First-principles data

formula  space group  functional  remark  result
Li2AgBi3Se6  C2/m  r2SCAN shifted to the HSE06 gap with spin–orbit coupling  -  computed onset above band gap 0.38 eV; onset of direct absorption at 10 per μm 1.51 eV; direct absorption at 589 nm 36 per μm; efficiency of an ideal solar cell 0.5 μm thick by direct absorption 14.7 %
AgInTeS  Cc  r2SCAN+rVV10 shifted to the HSE06 gap  -  computed onset above band gap 0.15 eV; onset of direct absorption at 10 per μm 2.33 eV; direct absorption at 589 nm 7.1 per μm; efficiency of an ideal solar cell 0.5 μm thick by direct absorption 29.6 %
Ag$_2$PdF$_5$  Immm  r2SCAN shifted to the HSE06 gap  -  computed onset above band gap 0.36 eV; onset of direct absorption at 10 per μm 2.79 eV; direct absorption at 589 nm 0.00 per μm; efficiency of an ideal solar cell 0.5 μm thick by direct absorption 7.0 %
Li$_7$B$_{18}$Cl  Amm2  r2SCAN shifted to the HSE06 gap  -  computed onset above band gap 0.90 eV; onset of direct absorption at 10 per μm 3.78 eV; direct absorption at 589 nm 0.00 per μm; efficiency of an ideal solar cell 0.5 μm thick by direct absorption 4.8 %
Na2CuFeO4  P2/m  r2SCAN+U shifted to the HSE06 gap  -  computed onset above band gap 0.75 eV; onset of direct absorption at 10 per μm 2.74 eV; direct absorption at 589 nm 0.35 per μm; efficiency of an ideal solar cell 0.5 μm thick by direct absorption 11.5 %
Ag$_2$BO$_2$F  Cmcm  r2SCAN shifted to the HSE06 gap  -  computed onset above band gap 0.63 eV; onset of direct absorption at 10 per μm 5.13 eV; direct absorption at 589 nm 0.00 per μm; efficiency of an ideal solar cell 0.5 μm thick by direct absorption 2.7 %
AuGa$_2$Cl$_8$  C2/m  r2SCAN+rVV10 shifted to the HSE06 gap  -  computed onset above band gap 0.04 eV; onset of direct absorption at 10 per μm 3.52 eV; direct absorption at 589 nm 0.00 per μm; efficiency of an ideal solar cell 0.5 μm thick by direct absorption 5.2 %
LiCdTeI  R3m  r2SCAN+rVV10 shifted to the HSE06 gap  -  computed onset above band gap 0.02 eV; onset of direct absorption at 10 per μm 2.95 eV; direct absorption at 589 nm 0.00 per μm; efficiency of an ideal solar cell 0.5 μm thick by direct absorption 15.4 %
C$_{28}$H$_{26}$N$_2$Te$_2$  P$\bar{1}$  r2SCAN+rVV10 shifted to the HSE06 gap  -  computed onset above band gap 0.00 eV; onset of direct absorption at 10 per μm 2.27 eV; efficiency of an ideal solar cell 0.5 μm thick by direct absorption 23.7 %
Ag$_2$HgSiTeSe$_3$  Cm  r2SCAN+rVV10 shifted to the HSE06 gap  -  computed onset above band gap 0.17 eV; onset of direct absorption at 10 per μm 2.15 eV; direct absorption at 589 nm 9.5 per μm; efficiency of an ideal solar cell 0.5 μm thick by direct absorption 22.7 %
CaSn3Se4  Pm  r2SCAN+rVV10 shifted to the HSE06 gap  -  computed onset above band gap 0.18 eV; onset of direct absorption at 10 per μm 1.41 eV; direct absorption at 589 nm 42 per μm; efficiency of an ideal solar cell 0.5 μm thick by direct absorption 17.7 %
RbTlGeI$_4$  I4mm  r2SCAN+rVV10 shifted to the HSE06 gap  -  computed onset above band gap 0.01 eV; onset of direct absorption at 10 per μm 1.71 eV; direct absorption at 589 nm 15 per μm; efficiency of an ideal solar cell 0.5 μm thick by direct absorption 33.0 %
CsReF6  R-3  r2SCAN shifted to the HSE06 gap  -  computed onset above band gap 0.02 eV; onset of direct absorption at 10 per μm 2.06 eV; direct absorption at 589 nm 9.3 per μm; efficiency of an ideal solar cell 0.5 μm thick by direct absorption 4.6 %
K2CuP  Cmcm  r2SCAN+rVV10 shifted to the HSE06 gap  -  computed onset above band gap 0.36 eV; onset of direct absorption at 10 per μm 2.59 eV; direct absorption at 589 nm 0.45 per μm; efficiency of an ideal solar cell 0.5 μm thick by direct absorption 16.5 %
thallium strontium uranium sulfide (Tl3Sr2US6)  C2/m  r2SCAN+rVV10 shifted to the HSE06 gap  -  computed onset above band gap 0.59 eV; onset of direct absorption at 10 per μm 3.17 eV; direct absorption at 589 nm 0.00 per μm; efficiency of an ideal solar cell 0.5 μm thick by direct absorption 6.0 %
Li$_2$FeV(PO$_4$)$_2$(OH)$_2$  P$\bar{1}$  r2SCAN+U shifted to the HSE06 gap  -  computed onset above band gap 0.09 eV; onset of direct absorption at 10 per μm 3.75 eV; direct absorption at 589 nm 0.00 per μm; efficiency of an ideal solar cell 0.5 μm thick by direct absorption 5.8 %
Na5MoO5  C2/m  r2SCAN+U shifted to the HSE06 gap  -  computed onset above band gap 0.15 eV; onset of direct absorption at 10 per μm 3.89 eV; direct absorption at 589 nm 1.1 per μm; efficiency of an ideal solar cell 0.5 μm thick by direct absorption 7.3 %
Nb$_3$SeI$_3$Br$_3$Cl  P3m1  r2SCAN+rVV10 shifted to the HSE06 gap  -  computed onset above band gap 0.00 eV; onset of direct absorption at 10 per μm 1.71 eV; direct absorption at 589 nm 14 per μm; efficiency of an ideal solar cell 0.5 μm thick by direct absorption 32.1 %
Pr4O3Br4  Pmm2  r2SCAN shifted to the HSE06 gap  4f levels left out  computed onset above band gap 0.46 eV; onset of direct absorption at 10 per μm 2.02 eV; direct absorption at 589 nm 11 per μm; efficiency of an ideal solar cell 0.5 μm thick by direct absorption 18.7 %
SiSe2  Cmc21  r2SCAN+rVV10 shifted to the HSE06 gap  -  computed onset above band gap 0.72 eV; onset of direct absorption at 10 per μm 3.61 eV; direct absorption at 589 nm 0.00 per μm; efficiency of an ideal solar cell 0.5 μm thick by direct absorption 7.6 %
Sr$_5$Ga$_2$P$_6$  Pbam  r2SCAN+rVV10 shifted to the HSE06 gap  -  computed onset above band gap 0.80 eV; onset of direct absorption at 10 per μm 2.21 eV; direct absorption at 589 nm 7.5 per μm; efficiency of an ideal solar cell 0.5 μm thick by direct absorption 14.0 %
LiGaP2Se6  P-31c  r2SCAN+rVV10 shifted to the HSE06 gap  -  computed onset above band gap 0.49 eV; onset of direct absorption at 10 per μm 2.88 eV; direct absorption at 589 nm 0.30 per μm; efficiency of an ideal solar cell 0.5 μm thick by direct absorption 14.2 %
ordered Sr$_{0.5}$Ca$_{1.5}$MnO$_4$  P4mm  r2SCAN+U shifted to the HSE06 gap  -  computed onset above band gap 0.27 eV; onset of direct absorption at 10 per μm 3.49 eV; direct absorption at 589 nm 0.00 per μm; efficiency of an ideal solar cell 0.5 μm thick by direct absorption 7.3 %
ordered Sn$_{0.5}$Ge$_{0.5}$S  Pm  r2SCAN+rVV10 shifted to the HSE06 gap  -  computed onset above band gap 0.72 eV; onset of direct absorption at 10 per μm 1.96 eV; direct absorption at 589 nm 15 per μm; efficiency of an ideal solar cell 0.5 μm thick by direct absorption 6.8 %